Computed values

At the optB88-vdW//rev-vdW-DF2 level, the reaction SiN(CH3)2* + H* → HN(CH3)2* + Si* on Si/Ti-terminated C54-TiSi2(131) (axes a < b < c) (remark: the same calculation in rev-vdW-DF2 missed its lab check) shows an activation barrier from the separately adsorbed reactants of 1.15 eV.
According to r2SCAN+rVV10//rev-vdW-DF2, the adsorbate reaction BI* + H* ⟶ HI* + B* on the (321) surface of molybdenum (remark: the same calculation in rev-vdW-DF2 missed its lab check; only an estimate, as no saddle converged; the top lies below the separated reactants or products) has an activation barrier from the separately adsorbed reactants of 0.37 eV.
According to RPBE//rev-vdW-DF2, the reaction Rh(cod)(Cp)* + O* → Rh(cyclo[CCHCHCHCH])(cod)* + OH* on Rh(111) (cod: 1,5-cyclooctadiene) has an activation barrier from the separately adsorbed reactants of 1.22 eV.
According to rev-vdW-DF2, the surface step CH₂* + O* → CH* + OH* on the (111) face of platinum (remark: this method missed its lab check) has an activation barrier from the separately adsorbed reactants of 1.37 eV.